Calculated properties

formula & symmetry & method & bulk modulus K [GPa] \\
\hline
rhombohedral AlC2Hf & R-3m, no. 166 & SevenNet-0 (machine-learned potential) & 218 \\